Task: estimate the rev-vdW-DF2 result for a chlorine atom occupying an oxygen lattice site (Cl_O) in rhombohedral Ba2ScBiO6 (space group R-3) (1/18 substitution).
Answer: net spin magnetisation per cell 0.940 μ_B and maximum spin magnetic moment on a single atom 0.160 μ_B

Task: estimate the r2SCAN+rVV10 result for a niobium atom occupying a vanadium lattice site (Nb_V) in monoclinic V2CdCl6 (space group C2/m) (1/6 substitution) (remark: not the ground state; doubtful: the cells may be in different spin or electronic states, so their differences needn't come from the stated change).
Answer: net spin magnetisation per cell 12 μ_B

Task: estimate the PBEsol result for a germanium atom occupying a phosphorus lattice site (Ge_P) in trigonal ordered Ba0.5Sr0.5AgP (space group P-3m1) (1/8 substitution) (remark: doubtful).
Answer: net spin magnetisation per cell 0.389 μ_B and maximum spin magnetic moment on a single atom 0.058 μ_B

Q: What does r²SCAN give for a neutral Gd vacancy (site 1 of 2) in Gd2V2O7 (space group P-1) (44-atom cell) (remark: not the ground state)?
A: The net spin magnetisation per cell is 54 μ_B and the maximum spin magnetic moment on a single atom is 6.762 μ_B.

Task: estimate the LDA result for Zn substituting for Al in AlBP2 (space group Pmn21) (1 in 8) (remark: doubtful).
Answer: net spin magnetisation per cell 0.170 μ_B and maximum spin magnetic moment on a single atom 0.028 μ_B

Task: estimate the r2SCAN+D3(BJ)-ATM result for an ytterbium atom occupying a silicon lattice site (Yb_Si) (site 1 of 2) in coesite (SiO2) (1/8 substitution).
Answer: net spin magnetisation per cell 2 μ_B and maximum spin magnetic moment on a single atom 1.079 μ_B

Q: What does r²SCAN give for a neutral fluorine interstitial defect (F_i) in tetragonal Rb2TeO4 (space group I4/mmm) (35 atoms/cell)?
A: The net spin magnetisation per cell is 1 μ_B and the maximum spin magnetic moment on a single atom is 0.137 μ_B.

Q: What does LDA give for a neutral lithium interstitial defect (Li_i) in monoclinic Rb2PtAs2 (space group C2/c) (30 atoms/cell)?
A: The net spin magnetisation per cell is 0.950 μ_B and the maximum spin magnetic moment on a single atom is 0.189 μ_B.

Q: What does r²SCAN give for a fluorine atom occupying an oxygen lattice site (F_O) (next to 2 Ge) in melilite-type Ba2CuGe2O7 (1/28 substitution)?
A: The net spin magnetisation per cell is 3 μ_B and the maximum spin magnetic moment on a single atom is 0.555 μ_B.

Q: What does LDA give for a neutral selenium-site vacancy (V_Se) (site 2 of 2) in orthorhombic ZrSSe (space group Pmn21) (24 atoms/cell) (remark: doubtful: the moment doesn't fit the electron count, so bands are partly filled on this k-mesh)?
A: The net spin magnetisation per cell is 1.494 μ_B and the maximum spin magnetic moment on a single atom is 0.195 μ_B.

Q: What does r²SCAN give for a silicon atom occupying a gallium lattice site (Si_Ga) in cubic Ti6Ga2C (space group Fm-3m) (1/8 substitution) (remark: doubtful)?
A: The net spin magnetisation per cell is 8.252 μ_B.

Q: What does r2SCAN+rVV10 give for an aluminum atom occupying a mercury lattice site (Al_Hg) (site 1 of 2) in monoclinic Hg3ZrSe2Br6 (space group P21/c) (Al doping level: 16.7%)?
A: The net spin magnetisation per cell is 1 μ_B and the maximum spin magnetic moment on a single atom is 0.631 μ_B.

Task: estimate the rVV10 result for a vanadium atom occupying a niobium lattice site in 2H-NbS2 (space group P63/mmc) (1/8 substitution) (remark: doubtful).
Answer: net spin magnetisation per cell 2.278 μ_B

Task: estimate the r²SCAN result for V substituting for Sn in ZnSnSb2 (space group I-42d) (10% V) (remark: doubtful: the moment doesn't fit the electron count, so bands are partly filled on this k-mesh).
Answer: net spin magnetisation per cell 1.75 μ_B and maximum spin magnetic moment on a single atom 2.204 μ_B

Q: What does TM give for a bismuth atom occupying a calcium lattice site (Bi_Ca) in monoclinic CaCoF5 (space group C2/c) (1/4 substitution) (remark: not the ground state)?
A: The net spin magnetisation per cell is 15 μ_B and the maximum spin magnetic moment on a single atom is 3.094 μ_B.

Q: What does GAM give for neutral titanium on the iron site (Ti_Fe) in tetragonal ordered TiFeRhGa0.5Al0.5 (space group P-4m2) (32 atoms/cell) (remark: doubtful: the moment doesn't fit the electron count, so bands are partly filled on this k-mesh)?
A: The net spin magnetisation per cell is 2.222 μ_B and the maximum spin magnetic moment on a single atom is 0.862 μ_B.